Calculated properties

Crystal & System & Functional & Remark & Result \\
\hline
Mo-doped Σ7 (321)[$\bar{1}$11] symmetric tilt grain boundary in fcc Rh & solute coverage of one atom per 0.81 nm² & r²SCAN & only its sign was checked against measurements; the host has moments that may be an artifact & change in Griffith work of interfacial separation per solute atom (Rice-Wang, negative if embrittling), solute at the energetically preferred site on either fracture surface -0.23 eV; change in the Griffith work of interfacial separation due to the solute (most stable site on either fracture surface) -0.05 J m-2 \\
P solute at the hcp Ru Σ7 (0001) twist grain boundary & solute coverage of one atom per 1.33 nm² & PBEsol & only its sign in r2SCAN was checked against measurements & change in Griffith work of interfacial separation per solute atom (Rice-Wang, negative if embrittling), solute at the energetically preferred site on either fracture surface -1.32 eV \\